Calculated properties

EAM (force field) predicts that monoclinic FeNi$_{4}$ intermetallic (C2/m, #12) (+0.8% uniaxial strain along [100]) has a total energy per atom referenced to zero strain of 0.429 meV per atom and a uniaxial stress (+ tensile, − compressive) of 1.620 GPa.